Calculated properties

- silicon (Si), In-vacancy complex, charge -2, spin 1/2, about C2h symmetry, nucleus: Si with 3 Si at 2.34 to 2.38 Å and 1 In at 2.81 Å, 3.76 Å from the atom with the most spin, mean of 2 alike: hybrid DFT (HSE06) net unpaired spin inside the atomic Voronoi polyhedron -0.011 electrons, N_s↑ − N_s↓ in the atom's PAW sphere -0.004 electrons, p-orbital spin population in the atom's PAW sphere -0.003 electrons